Calculated properties

- hexagonal Cr₂AlC (0001) on top of orthorhombic ScAlN₂ (100) [wurtzite (11-20)]: r²SCAN+rVV10 with HSE06 band edges (remark: this method failed a lab check: a barrier's change between two metals on one substrate) n-type SBH 1.11 eV, p-type SBH 3.10 eV
- tetragonal Mo₂B (001) on top of orthorhombic BaMgF₄ (010): r²SCAN+rVV10 with HSE06 band edges (remark: this method failed a lab check: a barrier's change between two metals on one substrate) n-type SBH 2.20 eV, p-type SBH 7.27 eV
- cubic NiAl (110) on top of cubic ZrOS (110): r²SCAN+rVV10 with HSE06 band edges (remark: this method failed a lab check: a barrier's change between two metals on one substrate) n-type SBH 0.94 eV, p-type SBH 2.54 eV
- 1L MoSSe (S side down)/Td-WTe₂: r²SCAN+rVV10 with HSE06 band edges (remark: this method failed a lab check: a barrier's change between two contacts, against spectra) n-type SBH 0.251 eV, p-type SBH 1.696 eV
- R-3m LiPb(11-20) on F-43m GaN(110): r²SCAN+rVV10 with HSE06 band edges (remark: this method failed a lab check: a barrier's change between two metals on one substrate) n-type SBH 1.01 eV, p-type SBH 1.99 eV
- TiRh3 on F-terminated diamond(001): r²SCAN with HSE06 band edges (remark: this method failed its lab check) n-type SBH 0.95 eV, p-type SBH 4.34 eV
- film of Pd₃Sn on ZnO (0001): r²SCAN with HSE06 band edges (remark: this method failed its lab check) n-type SBH 0.22 eV, p-type SBH 2.28 eV
- film of ScSb on SiGe (110): r²SCAN with HSE06 band edges (remark: this method failed its lab check) n-type SBH 0.10 eV, p-type SBH 0.93 eV
- film of HfSi on Si (110), with Se segregation: r²SCAN with HSE06 band edges (remark: this method failed its lab check) n-type SBH 0.35 eV, p-type SBH 0.77 eV
- cubic YB₁₂ (100) on top of B1 KF (100): r²SCAN+rVV10 with HSE06 band edges (remark: this method failed a lab check: a barrier's change between two metals on one substrate) n-type SBH 1.84 eV, p-type SBH 6.56 eV
- orthorhombic LaRh (001) on top of β-Zr₂N₂S (0001): r²SCAN+rVV10 with HSE06 band edges (remark: this method failed a lab check: a barrier's change between two metals on one substrate) n-type SBH -0.15 eV, p-type SBH 1.58 eV
- 1L arsenene/CoSi₂ (111): r²SCAN+rVV10 with HSE06 band edges (remark: this method failed a lab check: a barrier's change between two contacts, against spectra) n-type SBH 0.823 eV, p-type SBH 1.282 eV
- monolayer HfSe2 on 1T-TaSe2: r²SCAN+rVV10 with HSE06 band edges (remark: this method failed a lab check: a barrier's change between two contacts, against spectra) n-type SBH 0.321 eV, p-type SBH 0.815 eV
- NbO on InAlAs2(110): r²SCAN with HSE06 band edges (remark: this method failed its lab check) n-type SBH 0.75 eV, p-type SBH 0.61 eV
- film of ZrGe₂ on 3C-SiC (100): r²SCAN with HSE06 band edges (remark: this method failed its lab check) n-type SBH 0.34 eV, p-type SBH 1.88 eV
- monoclinic TaSb₂ (10-1) on top of calcium ferrite-type SrIn₂O₄ (100): r²SCAN+rVV10 with HSE06 band edges (remark: this method failed a lab check: a barrier's change between two metals on one substrate) n-type SBH 0.93 eV, p-type SBH 2.56 eV
- cubic ZrMo₂ (100) on top of tetragonal AgAuF₄ (100): r²SCAN+rVV10 with HSE06 band edges (remark: this method failed a lab check: a barrier's change between two metals on one substrate) n-type SBH 0.86 eV, p-type SBH 1.44 eV
- Zr-terminated SrZrO₃ (101) (orthorhombic perovskite type)/Ir (001) interface: r²SCAN+rVV10 with HSE06 band edges n-type SBH 2.57 eV
- trigonal PtSe₂ (0001) on top of monoclinic MgV₂O₆ (001): r²SCAN+rVV10 with HSE06 band edges (remark: this method failed a lab check: a barrier's change between two metals on one substrate) n-type SBH 1.23 eV, p-type SBH 2.75 eV
- film of Pd₂Ga on AlSb (001): r²SCAN with HSE06 band edges (remark: this method failed its lab check) n-type SBH 0.95 eV, p-type SBH 0.62 eV
- rhombohedral LiPb (11-20) on top of stannite-type Cu₂CdGeTe₄ (110): r²SCAN+rVV10 with HSE06 band edges (remark: this method failed a lab check: a barrier's change between two metals on one substrate) n-type SBH 0.06 eV, p-type SBH 0.46 eV
- CsCl-type YbPd (111) on top of hexagonal CdSe (10-10): r²SCAN+rVV10 with HSE06 band edges (remark: this method failed a lab check: a barrier's change between two metals on one substrate) n-type SBH -0.02 eV, p-type SBH 1.48 eV
- HfO₂ (100) (polar orthorhombic hafnia structure)/Co (0001) interface: r²SCAN+rVV10 with HSE06 band edges n-type SBH 2.05 eV
- film of Lu₅Si₃ on Si (100), with Ge segregation: r²SCAN with HSE06 band edges (remark: this method failed its lab check) n-type SBH 0.23 eV, p-type SBH 0.89 eV